Simulation summary

| Compound | Symmetry | Method | Density [g/cm³] | Cohesive energy [eV/atom] |
|---|---|---|---|---|
| NbO(PO4) | P4mm | DFT-r2SCAN | 3.98 | 6.11 |